DFT results

With PET-OMAD-S (machine-learned potential), we obtain for ordered Sr₀.₅Ca₀.₅MoO₄ (I4̄, #82) an isotropic aggregate V_S of 2.713 km s⁻¹ and a Debye temperature derived from elastic moduli of 378.6 K.
Calculations on KRbSe₅ (Cm, #8) with PBEsol yield an isotropic aggregate V_S of 1.587 km s⁻¹ and a Debye temperature derived from elastic moduli of 171.6 K.
Calculations on Na₂CsH₃ (Immm, #71) with PBEsol yield an isotropic aggregate V_S of 2.099 km s⁻¹ and a Debye temperature derived from elastic moduli of 258.7 K.
With PET-OMat-S (machine-learned potential), we obtain for PtK₂SeS (C2/c, #15) an isotropic aggregate V_S of 1.704 km s⁻¹ and a Debye temperature derived from elastic moduli of 189.6 K.
Calculations on ordered Na₀.₅Li₁.₅ZnGeSe₄ (P1, #1) with PBEsol yield an isotropic aggregate V_S of 1.798 km s⁻¹ and a Debye temperature derived from elastic moduli of 208.2 K.
Calculations on SnCaSrO₄ (Pmc2₁, #26) with PBEsol yield an isotropic aggregate V_S of 3.331 km s⁻¹ and a Debye temperature derived from elastic moduli of 461.3 K.
Calculations on Ga₃Co₃Mn₃Nb₂Ta (Imm2, #44) with MACE-MPA-0 (machine-learned potential) yield an isotropic aggregate V_S of 2.983 km s⁻¹ and a Debye temperature derived from elastic moduli of 417.5 K.
With rev-vdW-DF2, we obtain for SnK₂Br₄ (C2/m, #12) (remark: doubtful: it relaxed to a cell whose proportions differ from the given one's by over 8%) an isotropic aggregate V_S of 1.430 km s⁻¹ and a Debye temperature derived from elastic moduli of 145.7 K.